Calculated properties

| formula | space group | system | theory | remark | energy relative to the ferromagnetically initialized state [meV per Co atom] |
|---|---|---|---|---|---|
| tetragonal Co1 Ge1 La1 | P4/nmm | non-spin-polarized | HISS | doubtful: it includes the strain energy of another functional's geometry | 819.9 |
| tetragonal Co8 Ta1 | I4/mmm | non-spin-polarized | optPBE-vdW | doubtful: it includes the strain energy of another functional's geometry | 96.45 |